TPSS gives Si<sub>3</sub>CGe<sub>2</sub> (P3m1) a density of states within about 0.2 eV of the Fermi level of 0.128 states/eV per atom.
DFT (LDA) gives Au<sub>3</sub>LiO<sub>2</sub> (R-3m) an elastic Debye temperature of 102.1 K.
DFT-PBE predicts that InGaScAlO6 (Cm) (at 5 GPa) has a computed band gap of 2.80 eV.
DFT (LDA) gives a two-dimensional structure of GeSe (germanium monoselenide) a hole mass (harmonic mean over directions) of 0.120 m_e and a mean in-plane Young's modulus of the sheet of 48.90 N/m.
optB86b-vdW predicts that TiZrSi<sub>4</sub> (F222) (+1.6% biaxial strain in (010), no Poisson relaxation) has a density of states within about 0.2 eV of the Fermi level of 0.369 states/eV per atom, an energy relative to the unstrained cell of 9.188 meV/atom and a mean in-plane stress, positive in tension of 5.871 GPa.
PBE+U predicts that OsNbCo<sub>2</sub>O<sub>7</sub> (Cc) has a largest spin moment on one atom of 2.670 μB.
DFT-PBE gives ScLaF<sub>6</sub> (P2/m) (remark: doubtful) a hole mass (harmonic mean over directions) of 5.491 m_e.
RPBE predicts that Zn<sub>2</sub>CdO<sub>3</sub> (Cm) has a computed band gap of 0.35 eV.
DFT (LDA) predicts that Janus SnSSe (remark: without LO-TO splitting) has a highest zone-center phonon of 312 cm-1.
DFT-PBE gives Pb2ZrTiO6 (Pmm2) a longest distance from Pb to its first shell of neighbours of 2.623 Å.
DFT (LDA) gives TiNbCN (P4/mmm) a volume of 10.0 Å³/atom.
MACE-MPA-0 (machine-learned potential) gives MgGe<sub>2</sub>Br<sub>6</sub> (P-3m1) (remark: doubtful: it includes the strain energy of another functional's geometry) a formation energy of -1.02 eV/atom.